First-principles data

Q: What does r2SCAN+D3(BJ) give for a 2D sheet of ditungsten trinitride in P6_3/mmc, #194 (3 layers thick)?
A: The density of states within about 0.2 eV of the Fermi level is 0.353 states/eV per atom.

Q: What does r2SCAN+SOC give for a (10-11) slab of MgZr2 in C2/m, #12 (13.7 Å slab)?
A: The work function is 3.76 eV.